Calculated properties

Crystal	Space group	Functional	Remark	Formation enthalpy [eV atom⁻¹]	experiment
AlB2-type TiB2	P6/mmm	DFT-PBE	doubtful: it includes the strain energy of another functional's geometry	-1.05	formation enthalpy -70 kcal/mol (hexagonal)
rock-salt hafnium nitride	-	vdW-DF	-	-1.89	formation enthalpy -88.2 kcal/mol, or -1.91 eV/atom (B1, 298 K)
ordered Ta0.5Nb0.5Mo	No. 225	PET-OMat-S (machine-learned potential)	-	-0.14	-
ordered Nb0.5Ta0.5Al	No. 139	PET-OMAD-S (machine-learned potential)	-	-0.25	-
SrCu2Se2	No. 139	DFT (LDA)	-	-0.85	-
MoSiC2	No. 186	PET-OMat-S (machine-learned potential)	-	0.26	-
LaGeSi	No. 194	DFT-PBE	-	-0.57	-
VNb2N3	No. 187	PET-OMAD-S (machine-learned potential)	-	-1.32	-